Q: What does DFT (r2SCAN) give for an In atom (neighbours O at 2.08, 2.13, 2.18, 2.20 and 2.22 Å; nearest metal Zn at 3.04 Å; 3.1 Å from the defect) at interstitial H (charge 0; as H on metal; nearest metals In at 2.2 Å, Ga at 2.7 Å, Ga at 2.9 Å, Zn at 3.0 Å and Zn at 3.0 Å) in amorphous 1:3:2 indium-gallium-zinc oxide (remark: a learned potential made the glass; this form is never the stable one in HSE06)?
A: The s-like net spin within the atom's PAW radius is -0.001 electrons, the p spin population ρ_p inside the atom's PAW sphere is -0.001 electrons and the d-orbital spin population in the atom's PAW sphere is 0.000 electrons.

Q: What does LAK on r2SCAN geometries give for an In atom (neighbours O at 2.06, 2.19, 2.21 and 2.28 Å; nearest metal Zn at 2.79 Å; 1.96 Å from the defect) with the most spin in its sphere at an O vacancy (charge +1; the missing O was bonded to 2 In and 2 Zn; nearest metals In at 2.0 Å, Zn at 2.1 Å, In at 2.5 Å, Zn at 2.6 Å and Zn at 3.4 Å) in non-crystalline In-Zn oxide of metal composition In:Zn = 1:5 (remark: a learned potential made the glass; it may ionize in a larger cell; this form is never the stable one in HSE06)?
A: The s-like net spin within the atom's PAW radius is 0.133 electrons, the p spin population ρ_p inside the atom's PAW sphere is 0.078 electrons and the d-orbital spin population in the atom's PAW sphere is -0.002 electrons.

Task: estimate the DFT (r2SCAN) result for an O atom (neighbours Ga at 1.85 Å (which has 3 O), Ga at 1.88 Å (4 O), Zn at 2.01 Å (4 O); 2.07 Å from the defect) at an O vacancy (charge +1; the missing O was bonded to 1 Ga and 3 Zn; nearest metals Ga at 1.6 Å, Zn at 2.3 Å, Zn at 2.4 Å, Zn at 2.5 Å and Ga at 3.5 Å) in amorphous Ga-Zn oxide (Ga:Zn = 1:2) (remark: a learned potential made the glass; this form is never the stable one in HSE06).
Answer: s-like net spin within the atom's PAW radius 0.003 electrons and p spin population ρ_p inside the atom's PAW sphere 0.044 electrons

Q: What does LAK on r2SCAN geometries give for an O atom (neighbours Ga at 1.82 Å (which has 4 O), Zn at 1.87 Å (4 O), Zn at 1.98 Å (4 O); 2.62 Å from the defect) at interstitial H (charge 0; as H on metal; nearest metals Zn at 1.8 Å, Zn at 1.8 Å, Zn at 3.4 Å, Zn at 3.4 Å and Ga at 3.5 Å) in underdense amorphous InGaZnO4 of density 5.53 g/cm³ (remark: a learned potential made the glass; this form is never the stable one in HSE06)?
A: The s-like net spin within the atom's PAW radius is 0.003 electrons and the p spin population ρ_p inside the atom's PAW sphere is 0.073 electrons.

Q: What does DFT (r2SCAN) give for a Zn atom (neighbours O at 1.87, 1.93 and 1.99 Å; nearest metal Ga at 3.06 Å; 2.1 Å from the defect) at an O vacancy holding one H (charge 0; as H on metal; the missing O was bonded to 2 Ga and 1 Zn; nearest metals Zn at 2.1 Å, In at 2.1 Å, In at 2.5 Å, Ga at 3.2 Å and Ga at 3.6 Å) in amorphous 2:3:1 indium-gallium-zinc oxide (remark: a learned potential made the glass; this form is never the stable one in HSE06)?
A: The s-like net spin within the atom's PAW radius is 0.006 electrons, the p spin population ρ_p inside the atom's PAW sphere is 0.012 electrons and the d-orbital spin population in the atom's PAW sphere is 0.012 electrons.

Q: What does DFT (r2SCAN) give for a Ga atom (neighbours O at 1.83, 1.87 and 1.88 Å; nearest metal Ga at 2.90 Å; 4.12 Å from the defect) with the most spin in its sphere at an O vacancy holding one H (charge 0; as H on metal; the missing O was bonded to 1 Ga and 3 Zn; nearest metals Ga at 1.8 Å, Zn at 1.9 Å, Zn at 2.2 Å, Zn at 2.7 Å and Zn at 3.3 Å) in amorphous 1:3:6 indium-gallium-zinc oxide (remark: a learned potential made the glass; this form is never the stable one in HSE06)?
A: The s-like net spin within the atom's PAW radius is 0.127 electrons, the p spin population ρ_p inside the atom's PAW sphere is 0.122 electrons and the d-orbital spin population in the atom's PAW sphere is 0.007 electrons.

Q: What does HSE06 on r2SCAN geometries give for a Zn atom (neighbours O at 1.96, 1.99, 2.01 and 2.04 Å; nearest metal Zn at 2.80 Å; 2.01 Å from the defect) at an O vacancy (charge +1; the missing O was bonded to 2 In and 2 Zn; nearest metals Zn at 2.0 Å, In at 2.0 Å, In at 2.4 Å, Zn at 2.8 Å and In at 3.4 Å) in amorphous 2:1:3 indium-gallium-zinc oxide (remark: a learned potential made the glass; it may ionize in a larger cell; this form is never the stable one in HSE06)?
A: The s-like net spin within the atom's PAW radius is 0.004 electrons, the p spin population ρ_p inside the atom's PAW sphere is 0.003 electrons and the d-orbital spin population in the atom's PAW sphere is 0.005 electrons.

Q: What does LAK on r2SCAN geometries give for an In atom (neighbours O at 2.09, 2.18, 2.19, 2.21, 2.22 and 2.42 Å; nearest metal Ga at 3.15 Å; 4.11 Å from the defect) at an O vacancy holding one H (charge 0; as H on metal; the missing O was bonded to 2 In and 1 Ga; nearest metals Ga at 1.8 Å, In at 2.3 Å, In at 2.6 Å, In at 3.7 Å and In at 3.7 Å) in amorphous In-Ga oxide (In:Ga = 1:1) (remark: a learned potential made the glass; it may ionize in a larger cell; this form is never the stable one in HSE06)?
A: The s-like net spin within the atom's PAW radius is 0.004 electrons, the p spin population ρ_p inside the atom's PAW sphere is 0.002 electrons and the d-orbital spin population in the atom's PAW sphere is 0.000 electrons.

Task: estimate the HSE06 on r2SCAN geometries result for an In atom (neighbours O at 2.07, 2.15, 2.19, 2.19, 2.20 and 2.48 Å; nearest metal Zn at 2.91 Å; 5.59 Å from the defect) at an O vacancy holding one H (charge 0; as H on metal; the missing O was bonded to 2 In and 2 Zn; nearest metals In at 2.0 Å, Zn at 2.0 Å, In at 2.2 Å, Zn at 2.7 Å and Ga at 3.6 Å) in amorphous 5:1:6 indium-gallium-zinc oxide (remark: a learned potential made the glass; this form is never the stable one in HSE06).
Answer: s-like net spin within the atom's PAW radius 0.002 electrons, p spin population ρ_p inside the atom's PAW sphere 0.002 electrons and d-orbital spin population in the atom's PAW sphere 0.001 electrons

Q: What does HSE06 on r2SCAN geometries give for a Ga atom (neighbours O at 1.80, 1.83 and 1.84 Å; nearest metal Ga at 2.59 Å; 1.89 Å from the defect) at an O vacancy holding one H (charge 0; as H on metal; the missing O was bonded to 3 Ga; nearest metals Ga at 1.9 Å, Ga at 1.9 Å, Ga at 2.0 Å, Ga at 3.6 Å and Zn at 3.7 Å) in non-crystalline Ga-Zn oxide of metal composition Ga:Zn = 5:1 (remark: a learned potential made the glass; this form is never the stable one in HSE06)?
A: The s-like net spin within the atom's PAW radius is 0.062 electrons, the p spin population ρ_p inside the atom's PAW sphere is 0.079 electrons and the d-orbital spin population in the atom's PAW sphere is 0.017 electrons.

Q: What does DFT (r2SCAN) give for an O atom (neighbours Ga at 1.91 Å (which has 5 O), Zn at 1.97 Å (4 O), In at 2.17 Å (6 O), Zn at 2.34 Å (5 O); 2.36 Å from the defect) at interstitial H (charge 0; as H on metal; nearest metals Ga at 1.9 Å, Zn at 2.6 Å, Ga at 2.7 Å, Ga at 2.8 Å and In at 2.9 Å) in amorphous 2:1:1 indium-gallium-zinc oxide (remark: a learned potential made the glass; this form is never the stable one in HSE06)?
A: The s-like net spin within the atom's PAW radius is 0.003 electrons and the p spin population ρ_p inside the atom's PAW sphere is 0.140 electrons.

Q: What does DFT (r2SCAN) give for an H atom (neighbours Zn at 1.66 Å (which has 4 O); nearest O at 2.66 and 2.68 Å) with the most spin in its sphere at interstitial H (charge 0; as H on metal; nearest metals Zn at 1.7 Å, Ga at 3.0 Å, Zn at 3.4 Å, In at 3.4 Å and In at 3.5 Å) in amorphous 2:1:2 indium-gallium-zinc oxide (remark: a learned potential made the glass; the structure isn't a minimum in HSE06; this form is never the stable one in HSE06)?
A: The s-like net spin within the atom's PAW radius is 0.243 electrons.

Task: estimate the HSE06 on r2SCAN geometries result for an O atom (neighbours Ga at 1.86 Å (which has 4 O), Ga at 1.91 Å (5 O), In at 2.32 Å (6 O); 2.77 Å from the defect) at an O vacancy (charge +1; the missing O was bonded to 2 In and 2 Ga; nearest metals Ga at 1.8 Å, Ga at 1.9 Å, In at 2.6 Å, In at 2.9 Å and Ga at 3.4 Å) in amorphous In-Ga oxide (In:Ga = 2:1) (remark: a learned potential made the glass; this form is never the stable one in HSE06).
Answer: s-like net spin within the atom's PAW radius 0.004 electrons and p spin population ρ_p inside the atom's PAW sphere 0.048 electrons

Q: What does HSE06 on r2SCAN geometries give for an In atom (neighbours O at 2.05, 2.13, 2.18, 2.19 and 2.19 Å; nearest metal In at 3.03 Å; 2.13 Å from the defect) at an O vacancy (charge +1; the missing O was bonded to 3 In; nearest metals In at 2.0 Å, In at 2.1 Å, In at 2.9 Å, In at 3.2 Å and In at 3.7 Å) in non-crystalline In-Zn oxide of metal composition In:Zn = 2:1 (remark: a learned potential made the glass; it may ionize in a larger cell; this form is never the stable one in HSE06)?
A: The s-like net spin within the atom's PAW radius is 0.014 electrons, the p spin population ρ_p inside the atom's PAW sphere is 0.005 electrons and the d-orbital spin population in the atom's PAW sphere is 0.002 electrons.

Task: estimate the DFT (r2SCAN) result for a Zn atom (neighbours O at 1.88, 1.97 and 2.01 Å; nearest metal Zn at 2.81 Å; 1.7 Å from the defect) at an O vacancy (charge +1; the missing O was bonded to 1 Ga and 3 Zn; nearest metals Zn at 1.6 Å, Zn at 1.7 Å, Zn at 2.4 Å, Ga at 3.1 Å and Ga at 3.3 Å) in amorphous Ga-Zn oxide (Ga:Zn = 1:1) (remark: a learned potential made the glass; this form is never the stable one in HSE06).
Answer: s-like net spin within the atom's PAW radius 0.061 electrons, p spin population ρ_p inside the atom's PAW sphere 0.062 electrons and d-orbital spin population in the atom's PAW sphere 0.007 electrons

Q: What does HSE06 on r2SCAN geometries give for an O atom (neighbours Ga at 1.83 Å (which has 4 O), Ga at 1.92 Å (3 O), Ga at 1.92 Å (5 O); 3.17 Å from the defect) at an O vacancy (charge +1; the missing O was bonded to 2 Ga; nearest metals Ga at 1.9 Å, Ga at 2.9 Å, Ga at 3.1 Å, Ga at 3.4 Å and Ga at 3.5 Å) in amorphous Ga2O3 (remark: a learned potential made the glass; this form is never the stable one in HSE06)?
A: The s-like net spin within the atom's PAW radius is 0.009 electrons and the p spin population ρ_p inside the atom's PAW sphere is 0.056 electrons.

Q: What does LAK on r2SCAN geometries give for an In atom (neighbours O at 2.06, 2.13, 2.16, 2.32 and 2.34 Å; nearest metal Zn at 2.98 Å; 2.13 Å from the defect) at an O vacancy (charge +1; the missing O was bonded to 2 In, 1 Ga and 1 Zn; nearest metals Ga at 1.9 Å, In at 2.1 Å, Zn at 2.5 Å, In at 2.7 Å and Ga at 3.0 Å) in amorphous 1:1:2 indium-gallium-zinc oxide (remark: a learned potential made the glass; this form is never the stable one in HSE06)?
A: The s-like net spin within the atom's PAW radius is 0.025 electrons, the p spin population ρ_p inside the atom's PAW sphere is 0.023 electrons and the d-orbital spin population in the atom's PAW sphere is 0.007 electrons.

Task: estimate the LAK on r2SCAN geometries result for an In atom (neighbours O at 2.09, 2.18, 2.20, 2.22 and 2.23 Å; nearest metal Ga at 3.26 Å; 2.3 Å from the defect) at an O vacancy (charge +1; the missing O was bonded to 2 In and 1 Ga; nearest metals Ga at 1.9 Å, In at 2.2 Å, In at 2.3 Å, Zn at 2.9 Å and In at 3.7 Å) in amorphous 1:2:1 indium-gallium-zinc oxide (remark: a learned potential made the glass; this form is never the stable one in HSE06).
Answer: s-like net spin within the atom's PAW radius 0.005 electrons, p spin population ρ_p inside the atom's PAW sphere 0.004 electrons and d-orbital spin population in the atom's PAW sphere 0.005 electrons

Q: What does HSE06 on r2SCAN geometries give for an O atom (neighbours Zn at 1.98 Å (which has 4 O), Zn at 1.98 Å (5 O), Ga at 2.13 Å (5 O), In at 2.24 Å (5 O); 3.35 Å from the defect) at an O vacancy (charge +1; the missing O was bonded to 1 In, 1 Ga and 1 Zn; nearest metals Ga at 1.7 Å, In at 2.0 Å, Zn at 2.5 Å, Ga at 3.2 Å and Ga at 3.5 Å) in amorphous 1:4:1 indium-gallium-zinc oxide (remark: a learned potential made the glass; this form is never the stable one in HSE06)?
A: The s-like net spin within the atom's PAW radius is 0.006 electrons and the p spin population ρ_p inside the atom's PAW sphere is 0.066 electrons.

Task: estimate the LAK on r2SCAN geometries result for an In atom (neighbours O at 2.07, 2.09, 2.13, 2.13, 2.21 and 2.53 Å; nearest metal Ga at 3.01 Å; 3.4 Å from the defect) at an O vacancy (charge +1; the missing O was bonded to 3 Ga; nearest metals Ga at 1.9 Å, Ga at 2.0 Å, Ga at 2.5 Å, In at 3.2 Å and Ga at 3.3 Å) in non-crystalline In-Ga oxide of metal composition In:Ga = 1:2 (remark: a learned potential made the glass; it may ionize in a larger cell; this form is never the stable one in HSE06).
Answer: s-like net spin within the atom's PAW radius 0.003 electrons, p spin population ρ_p inside the atom's PAW sphere 0.001 electrons and d-orbital spin population in the atom's PAW sphere 0.000 electrons

Q: What does HSE06 on r2SCAN geometries give for an O atom (neighbours Ga at 1.89 Å (which has 3 O), Ga at 1.91 Å (4 O), Ga at 2.04 Å (5 O); 2.72 Å from the defect) at an O vacancy holding one H (charge 0; as H on metal; the missing O was bonded to 3 Ga; nearest metals Ga at 1.8 Å, Ga at 2.0 Å, Ga at 2.7 Å, Ga at 3.1 Å and Ga at 3.4 Å) in non-crystalline In-Ga oxide of metal composition In:Ga = 1:5 (remark: a learned potential made the glass; this form is never the stable one in HSE06)?
A: The s-like net spin within the atom's PAW radius is 0.011 electrons and the p spin population ρ_p inside the atom's PAW sphere is 0.057 electrons.

Q: What does DFT (r2SCAN) give for an O atom (neighbours Zn at 1.84 Å (which has 3 O), Zn at 2.00 Å (4 O), Zn at 2.04 Å (4 O), Zn at 2.06 Å (4 O); 2.66 Å from the defect) at an O vacancy holding two H (charge +1; as two H on metals; the missing O was bonded to 4 Zn; nearest metals Zn at 1.7 Å, Zn at 2.0 Å, Zn at 2.5 Å, Zn at 3.2 Å and Zn at 3.5 Å) in non-crystalline In-Zn oxide of metal composition In:Zn = 1:3 (remark: a learned potential made the glass; the structure isn't a minimum in HSE06; this form is never the stable one in HSE06)?
A: The s-like net spin within the atom's PAW radius is 0.002 electrons and the p spin population ρ_p inside the atom's PAW sphere is 0.065 electrons.

Task: estimate the HSE06 on r2SCAN geometries result for an In atom (neighbours O at 2.02, 2.10, 2.10 and 2.16 Å; nearest metal In at 3.34 Å; 4.11 Å from the defect) at an O vacancy (charge +1; the missing O was bonded to 3 In and 1 Ga; nearest metals In at 1.6 Å, Ga at 2.0 Å, In at 2.5 Å, In at 2.7 Å and Zn at 3.3 Å) in amorphous 3:2:1 indium-gallium-zinc oxide (remark: a learned potential made the glass; it may ionize in a larger cell; this form is never the stable one in HSE06).
Answer: s-like net spin within the atom's PAW radius 0.018 electrons, p spin population ρ_p inside the atom's PAW sphere 0.003 electrons and d-orbital spin population in the atom's PAW sphere 0.000 electrons

Q: What does DFT (r2SCAN) give for an In atom (neighbours O at 2.10, 2.11, 2.28 and 2.29 Å; nearest metal Ga at 3.21 Å; 2.12 Å from the defect) with the most spin in its sphere at an O vacancy (charge +1; the missing O was bonded to 4 In; nearest metals In at 2.1 Å, In at 2.2 Å, In at 2.6 Å, In at 2.6 Å and In at 3.7 Å) in amorphous 3:1:1 indium-gallium-zinc oxide (remark: a learned potential made the glass; it may ionize in a larger cell; this form is never the stable one in HSE06)?
A: The s-like net spin within the atom's PAW radius is 0.073 electrons, the p spin population ρ_p inside the atom's PAW sphere is 0.042 electrons and the d-orbital spin population in the atom's PAW sphere is 0.008 electrons.